## rutile TiO2/SnO2 (001) superlattice, alternating 3 and 3 cation planes, zero stress
r2SCAN+rVV10 results
remark: not checked against measurements
formation energy from 0.5 rutile TiO2 and 0.5 rutile SnO2: 77.7 meV per formula unit